DFT results

intermetallic NbW3Mo8 (Cmmm, no. 65) | r²SCAN | colour CIELAB (L*) 81 | colour CIELAB (a*) 2 | colour CIELAB (b*) -1 | colour CIELAB (C*) 2
Ca3Al3P (calcium aluminum phosphide) (P21/m, no. 11) | r²SCAN | colour CIELAB (L*) 79 | colour CIELAB (a*) -6 | colour CIELAB (b*) 4 | colour CIELAB (C*) 7
Sr2MgIr3As4 (P-4m2) | r²SCAN | colour CIELAB (L*) 69 | colour CIELAB (a*) 4 | colour CIELAB (b*) 14 | colour CIELAB (C*) 15
intermetallic Y2Zn3Al (Imm2, no. 44) | r²SCAN | colour CIELAB (L*) 75 | colour CIELAB (a*) 10 | colour CIELAB (b*) 18 | colour CIELAB (C*) 21